Computed values

According to HSE06 on r²SCAN geometries, an In atom (bonded to 6 O; to 5 O without the defect; 3.54 Å from the defect) at interstitial H (charge -1; as H on metal; nearest metals In at 1.8 Å, In at 3.0 Å, Ga at 3.1 Å, Ga at 3.2 Å and Ga at 3.2 Å) in amorphous InGaZnO_x (In/Ga/Zn molar ratio 1/4/1) (remark: such values missed their lab check, which had only other elements; a learned potential made the glass; usually not the lowest form at this charge; includes a lasting rearrangement of the glass) has a ¹¹⁵In NQCC (C_Q) of -219 MHz.

According to DFT-r2SCAN, a dangling bond of Si3≡Si• type near the Si(001)/SiO2 interface (model 3) (0.8 Å into the Si from interface 2, total charge 0, reaction: Si• + NH3 → Si-NH2 + H) (remark: one path at one site in one model; the bonds that change differ from those named; the released atom ends up bonded, not free; not checked against measurements) has an E_TS − E(DB⁰) − E(NH3, gas) of 1.17 eV.

According to r²SCAN+rVV10, a single gold atom on the (100) face of rhodium (remark: this method missed its lab check on barriers; the program warned about an electronic state) has a hopping diffusion barrier E_hop along the lowest-barrier direction of 0.614 eV.

According to binary-encounter-Bethe (BEB) theory on G0W0 levels//ωB97X-D3(BJ), gaseous GaFI2 (name: fluorodiiodogallium) (remark: this method missed its lab check) has a maximum total electron-impact ionization cross section of 13.8 Å².